compound  symmetry  case  method  remark  result
amorphous In-Ga-Zn-O (In:Ga:Zn = 4:1:1)  -  O atom (bonded to 3 In and 1 Ga at 1.87 to 2.33 Å), defect-free, quenched sample 6  LAK on r2SCAN geometries  such values missed their lab check; a learned potential made the glass  quadrupole coupling C_Q of ¹⁷O 2.62 MHz
wurtzite AlN  P63mc  Pd on Al's site, charge +2, spin 1/2, about Cs symmetry, nucleus: Al with 4 N at 1.86 to 1.94 Å, 3.14 Å from the atom with the most spin, mean of 4 alike  DFT-HSE06  -  quadrupole coupling eQVzz/h of ²⁷Al 7.69 MHz; field-gradient asymmetry η 0.48; net spin on the atom (in its Voronoi cell) 0.000 electrons; net s spin on the atom (in its PAW sphere) -0.001 electrons; net p spin on the atom (in its PAW sphere) -0.002 electrons; net d spin on the atom (in its PAW sphere) 0.001 electrons